Simulation summary

[r2SCAN meta-GGA] zirconium platinum nitride (Zr3Pt2N2) (space group R-3m, rhombohedral), (0001) surface: vacuum work function = 3.95 eV
[r2SCAN+rVV10] LaCu3 intermetallic (space group R-3m, rhombohedral), (11-26) surface: vacuum work function = 3.15 eV
[r2SCAN+rVV10] VGa3 (space group I4/mmm), (112) surface: vacuum work function = 4.37 eV
[DFT (PBEsol)] A15 Mo3Ir, (221) surface: vacuum work function = 4.43 eV